Computed values

Within r2SCAN, the (11-20) surface of trigonal AgAuPdSn intermetallic (P3m1) (6.2 Å slab) is found to have a work function of 4.4 eV.
The (010) surface of monoclinic Hg2As3Br (C2/c) (9.3 Å slab) was studied in r2SCAN, where its mean distance to the nearest neighbour equals 2.616 Å, its distance between the film's outermost nuclei equals 8.677 Å and its shortest distance between two atoms equals 2.406 Å.